## baddeleyite-type HfO$_2$, ($\mathrm{S_{O}}$–$\mathrm{S_{O}}$) defect complex, charge +2, on the O site with 3 Hf at 2.04 to 2.14 Å, atom: S with 1 S at 2.07 Å and 5 Hf at 2.42 to 3.32 Å, part of the defect
r2SCAN ΔSCF results
remark: such values missed their lab check, which had only other elements
ΔE$_B$(S 2p) relative to S_O (q = 0): 2.46 eV
initial-state term of ΔE$_B$(S 2p) (reference: S on the O site, defect charge 0): 2.61 eV
final-state component of the S 2p CLS (vs. S_O with q = 0): -0.15 eV